Si: the Si(001) surface with 1 B, 1 P and 1 H added, and 1 Si removed, structure 84df16 by r2SCAN meta-GGA -> relative energy (starting structure = 0) -1.53 eV